DFT results

LaAlCN2O2 in P3m1, no. 156 / r²SCAN / lowest optical-branch frequency at the BZ center (negative for an imaginary mode): -200.2 cm⁻¹ / average ε_∞: 4.247 / isotropically averaged refractive index n(λ → ∞): 2.061 / extraordinary minus ordinary refractive index: 0.396
NaCl-type HfC, (111) in-plane biaxial strain of +3%, no out-of-plane cell relaxation / GGA-PBEsol / lowest optical-branch frequency at the BZ center (negative for an imaginary mode): 383.3 cm⁻¹